compound	symmetry	theory	result
Ga₄RhRu₂Sc	R3̄m	DFT (r2SCAN)	absorptive part of the interband relative permittivity at 3 eV 13; absorptive part of the interband relative permittivity at 5 eV 11
Zn₃PtRh₂	P3̄m1	DFT (r2SCAN)	absorptive part of the interband relative permittivity at 3 eV 11; absorptive part of the interband relative permittivity at 5 eV 4.6
InCd₂Hf	P4/mmm	DFT (r2SCAN)	absorptive part of the interband relative permittivity at 3 eV 14; absorptive part of the interband relative permittivity at 5 eV 12
ScMgRhGa	F-43m	DFT (r2SCAN)	absorptive part of the interband relative permittivity at 0.5 eV 50; absorptive part of the interband relative permittivity at 0.75 eV 65; absorptive part of the interband relative permittivity at 1 eV 27; absorptive part of the interband relative permittivity at 1.25 eV 13; absorptive part of the interband relative permittivity at 1.5 eV 7.6; absorptive part of the interband relative permittivity at 2 eV 5.6
Ni4AlAs3	P-6m2	DFT (r2SCAN)	absorptive part of the interband relative permittivity at 0.5 eV 78; absorptive part of the interband relative permittivity at 0.75 eV 44; absorptive part of the interband relative permittivity at 1 eV 30; absorptive part of the interband relative permittivity at 1.25 eV 21; absorptive part of the interband relative permittivity at 1.5 eV 19; absorptive part of the interband relative permittivity at 2 eV 17
KAmS2	R-3m	r2SCAN+rVV10	absorptive part of the interband relative permittivity at 0.5 eV 2.3; absorptive part of the interband relative permittivity at 0.75 eV 4.2; absorptive part of the interband relative permittivity at 1 eV 0.83; absorptive part of the interband relative permittivity at 1.25 eV 0.65; absorptive part of the interband relative permittivity at 1.5 eV 0.15; absorptive part of the interband relative permittivity at 2 eV 1.4
Rh₃ScP₂	C2/m	DFT (r2SCAN)	absorptive part of the interband relative permittivity at 3 eV 16; absorptive part of the interband relative permittivity at 5 eV 8.6
Ga₃AuZr₄	Pmm2	DFT (r2SCAN)	absorptive part of the interband relative permittivity at 3 eV 12; absorptive part of the interband relative permittivity at 5 eV 8.6
CaMn2Ga9	P6/mmm	DFT (r2SCAN)	absorptive part of the interband relative permittivity at 3 eV 23; absorptive part of the interband relative permittivity at 5 eV 9.4
CuPdHfMg	F4̄3m	DFT (r2SCAN)	absorptive part of the interband relative permittivity at 0.5 eV 108; absorptive part of the interband relative permittivity at 0.75 eV 40; absorptive part of the interband relative permittivity at 1 eV 20; absorptive part of the interband relative permittivity at 1.25 eV 12; absorptive part of the interband relative permittivity at 1.5 eV 9.0; absorptive part of the interband relative permittivity at 2 eV 6.2
Ru₃LuB₂	P6/mmm	DFT (r2SCAN)	absorptive part of the interband relative permittivity at 3 eV 15; absorptive part of the interband relative permittivity at 5 eV 8.6
Sr2Ca6IrPt	Fm-3m	DFT (r2SCAN)	absorptive part of the interband relative permittivity at 3 eV 4.5; absorptive part of the interband relative permittivity at 5 eV 2.6